DFT results

## LaY2LuO6 (Cm)
GGA-PBE results
avg. distance from La to its 7 NNs: 2.507 angstrom
avg. distance from Y to its 7 NNs: 2.424 angstrom

## gray As (R-3m), sheet, 3 layers
MACE-MPA-0+D3(BJ) (machine-learned potential) results
cleavage energy: 0.74 J m-2

## Ta2NbP3 (P-62m, No. 189), (10-10)-oriented surface, 19.7 Å film
r2SCAN meta-GGA results
work function Φ: 4.28 eV

## Ga2SeS (Pmn2_1, No. 31)
HSE06@PBE results
calculated smallest direct gap: 2.453 eV

## tetragonal ZrOS (P4/nmm, No. 129), (100)-oriented surface, 3.6 Å film
GGA-PBE results
calculated E_gap: 2.05 eV

## Al2B4PN5 (C222, No. 21), neutral O interstitial, 24-atom cell, from the pure elements
PBEsol+D3 results
remark: doubtful: it includes the strain energy of another functional's geometry
defect formation enthalpy ΔH_f: 0.35 eV

## BP, (110)-cut slab, about 10 Å thick, with Sb for the outermost P
GGA-PBE results
electronic density of states near the Fermi level (within about 0.2 eV): 0.182 states/eV per atom

## PdIn (P4/mmm), under +1% of biaxial strain in the (001) plane
GGA-PBEsol results
electronic density of states near the Fermi level (within about 0.4 eV): 0.362 states/eV per atom

## GeTiO3, Sb substituting for Ge in a sheet, 25% Sb
GGA-PBEsol results
remark: doubtful
ionization potential: 3.44 eV

## IrPtSi2 (Pmc2_1, No. 26), (010)-oriented surface, 12.0 Å film
GGA-PBEsol results
⟨d_NN⟩: 2.385 angstrom
slab thickness d between the centres of the outermost atoms: 10.81 angstrom
shortest interatomic distance d_min: 2.341 angstrom

## Si3CO8 (C2, No. 5)
PBE+D3(BJ) results
calculated largest energy gap near the Fermi level: 5.947 eV
calculated gap between the highest occupied and lowest unoccupied levels: 5.947 eV

## TaWMo2S5Se3 (Pm, No. 6)
GFN1-xTB (tight binding) results
average volume per atom: 17.8 Å³ per atom

## Ga3AlN2P2 (P3m1)
GGA-PBEsol results
incompressibility: 115 GPa

## In2GaB3Al2P8 (Pm)
PET-MAD-S 1.6 (machine-learned potential) results
isotropic shear modulus μ (Hill approximation): 61.10 GPa
Hill-averaged Young's modulus: 151.0 GPa
largest normal-mode wavenumber at the simulation cell's Brillouin-zone center: 650.9 cm⁻¹
mixing energy relative to InGa2AlP4 and InB2AlP4 in the Amm2 structure: 28.21 meV per atom
Poisson's ratio from the Hill-averaged bulk and shear moduli: 0.236
empirical Vickers hardness estimate: 9.226 GPa

## MoTeSe (C2/m, No. 12)
PET-MAD-S 1.6+D3(BJ) (machine-learned potential) results
remark: without LO-TO splitting
top zone-centre optical mode: 318 cm⁻¹

## L12 TaIr3 (Pm-3m, No. 221), (111)-oriented surface, 9.1 Å film
r2SCAN meta-GGA results
work function Φ: 5.31 eV

## ZnSe (P4/nmm, No. 129), ultrathin sheet, 4 layers
PBE+D3 results
ionization potential: 5.68 eV
measured: ZnSe (F-43m): ionisation energy = 6.7 eV (sum of band gap and electron affinity)

## BiTeI (P6_3mc, No. 186)
rVV10 results
orientationally averaged effective hole mass (harmonic average): 0.701 m0

## Rh3Si2 (P-3m1, No. 164), neutral Rh vacancy defect (11-fold site), 30-atom cell
GGA-PBEsol results
electronic density of states near the Fermi level (within about 0.4 eV): 0.289 states/eV per atom

## TaNb2CN2 (Imm2, No. 44), (010)-oriented surface, 4.4 Å film
r2SCAN meta-GGA results
surface energy σ: 1.37 J m-2

## YScGaN3 (Imm2, No. 44)
GGA-PBEsol results
a-axis lattice constant: 3.196 angstrom
b-axis length: 4.662 angstrom
unit-cell edge length c: 9.494 angstrom
crystallographic density D_x: 5.765 g/cm3
⟨d_NN⟩: 2.193 angstrom
avg. distance from Ga to its 6 NNs: 2.242 angstrom

## CdZnSeTe (P3m1, No. 156), (11-20)-oriented surface, 8.5 Å film
GGA-PBEsol results
calculated smallest direct gap: 1.571 eV

## YScInN3 (Imm2, No. 44)
GGA-PBE results
lowest optical-branch frequency at the BZ center (negative for an imaginary mode): 113.5 cm⁻¹
average high-frequency dielectric constant: 9.567
n_avg (long-wavelength limit, mean over directions): 3.093

## Cd7S5Se2 (R3m, No. 160)
HSE06@PBE results
calculated largest energy gap near the Fermi level: 1.355 eV
calculated gap between the highest occupied and lowest unoccupied levels: 1.355 eV

## ZrTiSi2 (Pmc2_1, No. 26), neutral Zr vacancy defect, 32-atom cell, from the pure elements
GGA-PBEsol results
defect formation enthalpy ΔH_f: 3.80 eV

## B20 CoGe (P213), (001) surface, 7.0 Å film
GGA-PBE results
⟨d_NN⟩: 2.360 angstrom
slab thickness d between the centres of the outermost atoms: 5.519 angstrom
shortest interatomic distance d_min: 2.326 angstrom

## ZrRuO4 (Cmmm, No. 65), neutral Zr vacancy defect, 24-atom cell
GGA-PBE results
remark: doubtful: the moment doesn't fit the electron count, so bands are partly filled on this k-mesh
calculated gap between the highest occupied and lowest unoccupied levels: 0.000 eV

## tetragonal SrTiO3, (100)-oriented surface, 11.0 Å film
GGA-PBE results
remark: doubtful: it includes the strain energy of another functional's geometry
surface energy σ: 0.93 J m-2

## TiTaSi2 (P-6m2), (010) surface, 4.4 Å film
vdW-DF-cx results
remark: doubtful: it includes the strain energy of another functional's geometry
surface energy σ: 2.32 J m-2

## Ni4GeSi3 (R3, No. 146), Pd replacing Ni (next to 1 Ge, 6 Ni and 6 Si), 6.25% Pd
GGA-PBEsol results
a-axis lattice constant: 6.387 angstrom
unit-cell edge length c: 7.969 angstrom
average of the 13 shortest interatomic distances from the doping site: 2.661 angstrom
change in average atomic volume: 1.643 %

## As2Sb2S3Te3 (P-1, No. 2)
PBE+D3(BJ) results
a-axis lattice constant: 3.975 angstrom
b-axis length: 6.911 angstrom
unit-cell edge length c: 9.604 angstrom
crystallographic density D_x: 5.652 g/cm3
⟨d_NN⟩: 2.655 angstrom
avg. distance from S to its 3 NNs: 2.678 angstrom

## MnCoP (Pnma, No. 62)
r2SCAN meta-GGA results
magnetic moment per atom: 1.03 Bohr magnetons per atom
measured: saturation moment per atom = 1 μB (approximate)